Compound  Space group  System  Functional  Remark  Substitution energy E_sub [eV]
InS  P63/mmc  Sn substituting for In, 1 in 16  DFT (LDA)  doubtful: it includes the strain energy of another functional's geometry  1.36
MnNi2TiO6  R3  Co_Ni center (site 1 of 2), 1 out of 8  DFT-PBE  doubtful: it includes the strain energy of another functional's geometry  0.07
CoNiSi4  R-3m  Sn_Si center (10-fold site), 1 out of 16  MACE-MPA-0 (machine-learned potential)  -  1.51
SnCuO2  P4mm  Al substituting for Cu, 1 in 8  DFT-r2SCAN  doubtful: it includes the strain energy of another functional's geometry  -4.70